Simulation summary

PET-OMat-S (machine-learned potential) predicts that Al1 Pt5 (P4/mmm, #123) has a shear modulus (Hill average) of 65.36 GPa, a Young's modulus (Hill average) of 178.5 GPa, an elastic constant C11 of 333.1 GPa, an elastic constant C12 of 135.5 GPa, an elastic constant C13 of 193.6 GPa and an elastic constant C33 of 274.4 GPa.